Calculated properties

We ran DFT (PBEsol) on the neutral F interstitial in Ga<sub>2</sub>ScYN<sub>4</sub> (P2/m) (vs. pure elements, 32 atoms/cell) and found that its defect formation energy is -0.73 eV.
When a neutral Hf vacancy in Hf2NbC3 (I4/mmm) (30-atom cell, from the pure elements) is calculated with DFT (PBEsol), the defect formation energy is 8.03 eV.
We ran hybrid DFT (HSE06) on a neutral vacant Pb site (site 6 of 7) in Pb<sub>7</sub>S<sub>4</sub>Se<sub>3</sub> (Cm) (vs. pure elements, 42 atoms/cell) (remark: doubtful: it includes the strain energy of another functional's geometry) and found that its defect formation energy is 2.55 eV.
We ran DFT (PBEsol) on a neutral Mg-on-Zn antisite in Mg5AuZn2 (Fmmm) (32-atom cell, from the pure elements) and found that its defect formation energy is 0.85 eV.